Simulation summary

monoclinic cesium hydrogen sulfate; r2SCAN; effective hole mass along a direction tilted 7° from the c axis 20 m0; hole eff. mass (b direction) 24 m0
Ca<sub>2</sub>LaSc (P4mm, No. 99); r2SCAN; avg. Im ε<sub>inter</sub> for λ from 800 to 2500 nm 44
Ta<sub>4</sub>Co<sub>2</sub>C (Fd-3m, No. 227); r2SCAN; average volume per atom 14.0 Å3/atom
YAgIn (P-62m); r2SCAN; average volume per atom 23.1 Å3/atom
(H3O)2KAlF6 (Pa-3); r2SCAN; minimum O–H interatomic distance 1.02 Å; minimum H–F interatomic distance 1.43 Å; minimum Al–F interatomic distance 1.81 Å; minimum K–F interatomic distance 2.70 Å
Ta<sub>2</sub>Mo<sub>3</sub> (R-3m, No. 166); r2SCAN; per-atom electron population of the occupied Ta(5d) states 3.9; centre of gravity of the occupied Ta 5d states with respect to the Fermi energy -2.33 eV; per-atom electron population of the occupied Mo(4d) states 5.3; centre of gravity of the occupied Mo 4d states with respect to the Fermi energy -2.35 eV
Ra<sub>4</sub>Au (Pm-3m, No. 221); r2SCAN; minimum Ra–Au interatomic distance 3.38 Å; nearest-neighbour Ra–Ra distance 4.78 Å
Ag6AlF8 (P-3m1); r2SCAN; optical dielectric constant (real part, 633 nm) 2.1; imaginary part of the dielectric function at 633 nm 0.39